Relaxed structures from a DFT study of Ir(PF3) adsorbed on Si-terminated IrSi(011) (axes b < a < c) precovered with 16.5 Si per nm²

They can include metastable forms and reference structures, such as a clean host or a free molecule. Learned potentials proposed many of the starting structures, and made any amorphous part.

A slab (F3Ir49PSi74), relaxed in rev-vdW-DF2 with the first 48 atoms held:
127
Lattice="13.176 0 0 -5.5698 11.9409 0 0 0 27.5" pbc="T T F"
Si 6.923 2.416 6
Si -0.296 2.818 6
Si 2.237 5.401 6
Si 8.194 5.803 6
Si -2.449 8.386 6
Si 3.507 8.788 6
Si 6.04 11.371 6
Si -1.179 11.774 6
Ir 0.398 0.6 6.788
Ir 4.62 2.107 6.788
Ir 8.888 3.585 6.788
Ir -0.066 5.092 6.788
Ir 4.201 6.571 6.788
Ir 8.423 8.078 6.788
Ir -0.485 9.556 6.788
Ir 3.737 11.063 6.788
Ir 6.696 0.194 7.05
Ir 10.963 1.672 7.05
Ir 2.009 3.179 7.05
Ir 6.277 4.657 7.05
Ir -2.677 6.164 7.05
Ir 1.59 7.643 7.05
Ir 5.812 9.15 7.05
Ir -3.096 10.628 7.05
Si 2.703 0.961 7.837
Si 8.66 1.364 7.837
Si 11.193 3.947 7.837
Si 3.973 4.349 7.837
Si 6.506 6.932 7.837
Si -0.713 7.334 7.837
Si 1.82 9.917 7.837
Si 7.777 10.319 7.837
Si 12.434 0.724 8.916
Si 5.215 1.126 8.916
Si 7.747 3.709 8.916
Si 0.528 4.111 8.916
Si 3.061 6.694 8.916
Si 9.018 7.096 8.916
Si -1.625 9.68 8.916
Si 4.331 10.082 8.916
Ir 10.131 0.415 9.704
Ir 1.222 1.894 9.704
Ir 5.444 3.401 9.704
Ir 9.712 4.879 9.704
Ir 0.758 6.386 9.704
Ir 5.025 7.864 9.704
Ir -3.929 9.371 9.704
Ir 0.339 10.849 9.704
Ir -1.842 7.47 9.949
Ir 6.637 10.443 9.937
Ir 3.329 0.023 9.997
Ir 7.534 1.526 10.008
Ir -1.347 3.001 10.001
Ir 2.831 4.492 9.956
Ir 7.105 5.973 9.981
Ir 2.43 8.949 10.019
Si 3.48 2.311 10.725
Si 9.556 2.653 10.679
Si -1.169 5.277 10.734
Si 2.606 11.258 10.675
Si -4.559 11.618 10.667
Si 4.798 5.632 10.782
Si 7.304 8.234 10.766
Si 0.142 8.598 10.763
Si 0.124 2.008 11.845
Si 6.015 2.39 11.84
Si 8.563 4.991 11.824
Si -3.31 8.377 11.789
Si -0.766 10.962 11.833
Si 5.136 11.331 11.788
Si 1.379 5.441 11.86
Si 3.896 7.93 11.85
Ir 10.987 1.681 12.637
Ir 6.272 4.695 12.636
Ir -2.639 6.17 12.607
Ir 5.896 9.128 12.645
Ir -3.087 10.676 12.552
Ir 6.755 0.183 12.66
Ir 8.284 2.69 12.698
Ir 2.044 3.223 12.712
Ir 3.197 10.078 12.689
Ir 7.418 11.664 12.726
Ir 4.08 1.206 12.812
Ir 1.545 7.672 12.809
Ir -0.602 4.21 12.857
Ir -1.078 8.734 12.87
Ir 3.637 5.788 12.985
Ir 7.971 7.236 12.957
Si 9.038 0.471 13.492
Si 1.798 0.879 13.569
Si 4.401 3.477 13.605
Si 10.268 3.865 13.569
Si -0.345 6.477 13.633
Si 8.254 9.535 13.57
Si 0.92 9.915 13.612
Si 5.71 6.905 13.672
Si -2.335 10.05 14.701
Si 11.586 0.835 14.837
Si 9.426 6.224 14.818
Si 6.164 10.402 14.838
Si 0.945 3.285 14.934
Si 3.987 9.484 14.87
Si 6.636 0.142 15.087
Si 6.409 4.323 15.064
Si 2.834 4.634 15.123
Si -2.049 7.755 15.069
Si 4.407 1.155 15.221
Si 8.347 2.914 15.157
Si 3.643 7.052 15.178
Si 1.377 7.685 15.27
Si -0.946 4.514 15.373
Si 7.634 7.491 15.559
Si 0.677 1.056 15.67
Si 9.286 0.812 15.823
Si 8.082 9.737 15.976
Si 9.971 4.337 16.102
Si 0.642 9.874 16.135
Si 4.531 3.314 16.165
Si 5.731 6.355 16.203
Si -0.427 6.608 16.329
Ir -1.352 11.18 16.532
Si 2.835 10.714 16.629
Si -3.703 11.392 16.971
P 4.853 0.102 18.488
F 6.244 0.85 18.612
F 3.963 1.199 19.196
F -0.553 11.076 19.725

A slab (F3Ir49PSi74), relaxed in rev-vdW-DF2 with the first 48 atoms held:
127
Lattice="13.176 0 0 -5.5698 11.9409 0 0 0 27.5" pbc="T T F"
Si 6.923 2.416 6
Si -0.296 2.818 6
Si 2.237 5.401 6
Si 8.194 5.803 6
Si -2.449 8.386 6
Si 3.507 8.788 6
Si 6.04 11.371 6
Si -1.179 11.774 6
Ir 0.398 0.6 6.788
Ir 4.62 2.107 6.788
Ir 8.888 3.585 6.788
Ir -0.066 5.092 6.788
Ir 4.201 6.571 6.788
Ir 8.423 8.078 6.788
Ir -0.485 9.556 6.788
Ir 3.737 11.063 6.788
Ir 6.696 0.194 7.05
Ir 10.963 1.672 7.05
Ir 2.009 3.179 7.05
Ir 6.277 4.657 7.05
Ir -2.677 6.164 7.05
Ir 1.59 7.643 7.05
Ir 5.812 9.15 7.05
Ir -3.096 10.628 7.05
Si 2.703 0.961 7.837
Si 8.66 1.364 7.837
Si 11.193 3.947 7.837
Si 3.973 4.349 7.837
Si 6.506 6.932 7.837
Si -0.713 7.334 7.837
Si 1.82 9.917 7.837
Si 7.777 10.319 7.837
Si 12.434 0.724 8.916
Si 5.215 1.126 8.916
Si 7.747 3.709 8.916
Si 0.528 4.111 8.916
Si 3.061 6.694 8.916
Si 9.018 7.096 8.916
Si -1.625 9.68 8.916
Si 4.331 10.082 8.916
Ir 10.131 0.415 9.704
Ir 1.222 1.894 9.704
Ir 5.444 3.401 9.704
Ir 9.712 4.879 9.704
Ir 0.758 6.386 9.704
Ir 5.025 7.864 9.704
Ir -3.929 9.371 9.704
Ir 0.339 10.849 9.704
Ir 2.829 4.459 9.932
Ir 2.432 8.955 9.903
Ir 3.323 0.016 10.037
Ir 7.536 1.491 10.024
Ir -1.356 2.987 9.985
Ir 7.101 5.972 10.01
Ir -1.856 7.484 9.95
Ir 6.641 10.476 9.954
Si 0.144 8.647 10.614
Si 3.502 2.296 10.735
Si 9.539 2.641 10.684
Si -1.191 5.283 10.664
Si 7.294 8.274 10.655
Si -4.54 11.598 10.724
Si 4.747 5.634 10.828
Si 2.632 11.181 10.834
Si 0.14 1.985 11.83
Si 8.541 4.971 11.831
Si 1.442 5.346 11.796
Si 3.868 8.023 11.811
Si -3.37 8.392 11.812
Si 5.138 11.4 11.834
Si 6.021 2.365 11.85
Si -0.792 10.946 11.868
Ir 1.567 7.679 12.387
Ir 6.226 4.677 12.627
Ir -2.683 6.164 12.6
Ir 5.822 9.165 12.562
Ir 6.72 0.162 12.714
Ir 11.023 1.726 12.668
Ir 8.295 2.692 12.732
Ir 2.057 3.212 12.717
Ir -0.592 4.192 12.688
Ir 7.862 7.19 12.722
Ir -1.105 8.611 12.665
Ir -3.09 10.623 12.678
Ir 4.075 1.211 12.827
Ir 7.448 11.674 12.807
Ir 3.239 10.229 13.116
Ir 3.589 5.831 13.207
Si 10.305 3.938 13.521
Si -0.334 6.478 13.457
Si 9.093 0.625 13.646
Si 5.67 6.949 13.595
Si 8.171 9.469 13.593
Si 0.854 9.781 13.602
Si 1.76 0.931 13.681
Si 4.378 3.52 13.678
Si 1.996 7.129 14.647
Si 4.911 9.46 14.722
Si 11.836 1.112 14.849
Si 1.4 3.487 15.012
Si 6.665 4.327 15.003
Si -2.988 6.54 14.984
Si -2.866 10.146 15.022
Si -0.685 4.488 15.132
Si 0.73 11.885 15.087
Si 8.646 3.066 15.181
Si 8.038 7.394 15.21
Si -1.309 8.359 15.161
Si 6.713 10.778 15.202
Si 4.507 1.381 15.252
Si 3.237 4.8 15.592
Si 4.346 6.933 15.65
Si 2.942 11.316 15.72
Ir 2.974 8.95 15.936
Si 2.632 0.289 16.033
Si 0.13 6.499 16.026
Si 0.679 1.573 16.113
Si 0.531 9.703 16.071
Si 9.799 1.236 16.204
Si 10.375 4.472 16.153
Si 8.377 9.471 16.202
Si 4.977 3.364 16.303
Si 6.471 6.195 16.464
P 3.086 8.771 18.119
F 2.576 7.461 18.839
F 4.512 8.834 18.792
F 2.364 9.825 19.042

A slab (F3Ir49PSi74), relaxed in rev-vdW-DF2 with the first 48 atoms held:
127
Lattice="13.176 0 0 -5.5698 11.9409 0 0 0 27.5" pbc="T T F"
Si 6.923 2.416 6
Si -0.296 2.818 6
Si 2.237 5.401 6
Si 8.194 5.803 6
Si -2.449 8.386 6
Si 3.507 8.788 6
Si 6.04 11.371 6
Si -1.179 11.774 6
Ir 0.398 0.6 6.788
Ir 4.62 2.107 6.788
Ir 8.888 3.585 6.788
Ir -0.066 5.092 6.788
Ir 4.201 6.571 6.788
Ir 8.423 8.078 6.788
Ir -0.485 9.556 6.788
Ir 3.737 11.063 6.788
Ir 6.696 0.194 7.05
Ir 10.963 1.672 7.05
Ir 2.009 3.179 7.05
Ir 6.277 4.657 7.05
Ir -2.677 6.164 7.05
Ir 1.59 7.643 7.05
Ir 5.812 9.15 7.05
Ir -3.096 10.628 7.05
Si 2.703 0.961 7.837
Si 8.66 1.364 7.837
Si 11.193 3.947 7.837
Si 3.973 4.349 7.837
Si 6.506 6.932 7.837
Si -0.713 7.334 7.837
Si 1.82 9.917 7.837
Si 7.777 10.319 7.837
Si 12.434 0.724 8.916
Si 5.215 1.126 8.916
Si 7.747 3.709 8.916
Si 0.528 4.111 8.916
Si 3.061 6.694 8.916
Si 9.018 7.096 8.916
Si -1.625 9.68 8.916
Si 4.331 10.082 8.916
Ir 10.131 0.415 9.704
Ir 1.222 1.894 9.704
Ir 5.444 3.401 9.704
Ir 9.712 4.879 9.704
Ir 0.758 6.386 9.704
Ir 5.025 7.864 9.704
Ir -3.929 9.371 9.704
Ir 0.339 10.849 9.704
Ir 3.326 0.023 9.996
Ir 7.537 1.51 9.989
Ir -1.348 3.003 9.999
Ir 2.831 4.492 9.972
Ir 7.107 5.972 9.983
Ir -1.843 7.473 9.954
Ir 2.438 8.968 10.021
Ir 6.634 10.444 9.976
Si 3.477 2.311 10.725
Si 9.552 2.649 10.676
Si -1.177 5.279 10.727
Si 0.146 8.609 10.733
Si 2.621 11.238 10.738
Si -4.551 11.618 10.669
Si 4.804 5.646 10.764
Si 7.296 8.235 10.761
Si 0.142 2.026 11.843
Si 6.021 2.38 11.814
Si 8.566 4.983 11.818
Si 1.372 5.428 11.848
Si -3.33 8.384 11.786
Si -0.781 10.965 11.816
Si 5.14 11.377 11.823
Si 3.894 7.988 11.854
Ir 6.717 0.186 12.63
Ir 6.285 4.674 12.62
Ir -2.671 6.174 12.607
Ir -3.075 10.678 12.572
Ir 11.022 1.707 12.651
Ir 8.297 2.674 12.702
Ir 1.563 7.69 12.726
Ir 5.851 9.182 12.737
Ir 7.443 11.672 12.724
Ir 4.069 1.228 12.801
Ir 2.032 3.236 12.754
Ir -0.611 4.238 12.838
Ir -1.088 8.713 12.82
Ir 3.647 5.782 12.938
Ir 7.937 7.254 12.936
Ir 3.185 10.2 12.926
Si 9.069 0.577 13.603
Si 1.797 0.887 13.584
Si 4.412 3.483 13.589
Si 10.267 3.877 13.572
Si -0.331 6.493 13.603
Si 8.261 9.535 13.567
Si 0.856 9.905 13.596
Si 5.71 6.844 13.677
Si 4.411 9.129 14.742
Si -2.316 10.038 14.727
Si 11.66 0.892 14.844
Si 9.444 6.199 14.827
Si 6.402 0.199 15.004
Si 0.945 3.252 14.984
Si 6.451 4.244 15.031
Si 6.311 10.491 14.96
Si 2.821 4.599 15.09
Si -2.028 7.735 15.051
Si 4.153 1.229 15.237
Si 8.369 2.8 15.17
Si 3.675 6.886 15.236
Si 1.441 7.67 15.175
Si -0.937 4.512 15.355
Si 7.637 7.456 15.53
Si 2.895 10.81 15.612
Si 0.77 1.027 15.735
Si 8.228 9.679 15.99
Si 9.524 0.897 16.065
Si 9.984 4.292 16.092
Si 0.754 9.814 16.087
Si 4.513 3.349 16.184
Si 5.786 6.239 16.244
Si -0.363 6.613 16.279
Ir -1.194 11.214 16.479
Si -3.561 11.319 17.051
P 5.04 0.12 18.433
F 6.452 0.825 18.562
F 4.18 1.237 19.147
F -0.394 11.083 19.664

A slab (Ir48Si74), relaxed in rev-vdW-DF2 with the first 48 atoms held:
122
Lattice="13.176 0 0 -5.5698 11.9409 0 0 0 27.5" pbc="T T F"
Si 6.923 2.416 6
Si -0.296 2.818 6
Si 2.237 5.401 6
Si 8.194 5.803 6
Si -2.449 8.386 6
Si 3.507 8.788 6
Si 6.04 11.371 6
Si -1.179 11.774 6
Ir 0.398 0.6 6.788
Ir 4.62 2.107 6.788
Ir 8.888 3.585 6.788
Ir -0.066 5.092 6.788
Ir 4.201 6.571 6.788
Ir 8.423 8.078 6.788
Ir -0.485 9.556 6.788
Ir 3.737 11.063 6.788
Ir 6.696 0.194 7.05
Ir 10.963 1.672 7.05
Ir 2.009 3.179 7.05
Ir 6.277 4.657 7.05
Ir -2.677 6.164 7.05
Ir 1.59 7.643 7.05
Ir 5.812 9.15 7.05
Ir -3.096 10.628 7.05
Si 2.703 0.961 7.837
Si 8.66 1.364 7.837
Si 11.193 3.947 7.837
Si 3.973 4.349 7.837
Si 6.506 6.932 7.837
Si -0.713 7.334 7.837
Si 1.82 9.917 7.837
Si 7.777 10.319 7.837
Si 12.434 0.724 8.916
Si 5.215 1.126 8.916
Si 7.747 3.709 8.916
Si 0.528 4.111 8.916
Si 3.061 6.694 8.916
Si 9.018 7.096 8.916
Si -1.625 9.68 8.916
Si 4.331 10.082 8.916
Ir 10.131 0.415 9.704
Ir 1.222 1.894 9.704
Ir 5.444 3.401 9.704
Ir 9.712 4.879 9.704
Ir 0.758 6.386 9.704
Ir 5.025 7.864 9.704
Ir -3.929 9.371 9.704
Ir 0.339 10.849 9.704
Ir 6.639 10.446 9.943
Ir 3.32 0.005 10.01
Ir 7.532 1.525 9.995
Ir -1.355 2.996 9.984
Ir 2.83 4.498 9.951
Ir 7.102 5.972 9.989
Ir -1.842 7.488 9.958
Ir 2.435 8.942 9.998
Si 3.473 2.317 10.685
Si 9.543 2.656 10.67
Si -1.155 5.269 10.718
Si 0.173 8.584 10.72
Si 2.606 11.254 10.652
Si -4.545 11.596 10.706
Si 4.795 5.623 10.792
Si 7.308 8.239 10.76
Si 0.096 2.01 11.827
Si 6.003 2.363 11.822
Si 8.519 4.977 11.826
Si 3.879 7.902 11.848
Si -3.346 8.414 11.827
Si -0.816 10.898 11.838
Si 5.122 11.315 11.78
Si 1.359 5.435 11.873
Ir -2.68 6.13 12.516
Ir 6.732 0.136 12.605
Ir 10.958 1.689 12.588
Ir 5.862 9.116 12.631
Ir 4.063 1.159 12.709
Ir 8.262 2.679 12.694
Ir 2.033 3.214 12.687
Ir 6.248 4.658 12.652
Ir 3.171 10.064 12.663
Ir -3.097 10.686 12.71
Ir 7.388 11.67 12.738
Ir 1.553 7.651 12.786
Ir -1.12 8.65 12.751
Ir -0.607 4.209 12.867
Ir 7.944 7.227 12.933
Ir 3.63 5.75 12.996
Si 9.013 0.461 13.452
Si 1.759 0.926 13.533
Si 10.253 3.897 13.538
Si 4.378 3.398 13.576
Si -0.405 6.507 13.63
Si 8.219 9.53 13.618
Si 0.863 9.855 13.589
Si 5.689 6.88 13.669
Si 11.526 0.867 14.789
Si 9.672 6.571 14.769
Si 3.935 9.436 14.825
Si 6.073 10.427 14.77
Si 0.882 3.323 14.92
Si 1.1 11.938 15.037
Si 4.453 0.848 15.098
Si 8.39 3.036 15.144
Si 6.345 4.232 15.082
Si 2.859 4.527 15.134
Si -1.913 8.359 15.106
Si 3.652 6.975 15.201
Si 1.423 7.695 15.248
Si -2.566 10.707 15.155
Si -0.971 4.638 15.386
Si 7.641 7.479 15.516
Si 0.62 1.065 15.617
Si 9.21 0.854 15.765
Si 9.95 4.562 16.045
Si 7.88 9.739 16.023
Si 4.51 3.056 16.115
Si 5.754 6.299 16.188
Si 0.603 9.829 16.155
Si -0.485 6.781 16.255
Si 2.825 10.724 16.62
Si -3.921 11.367 17.063
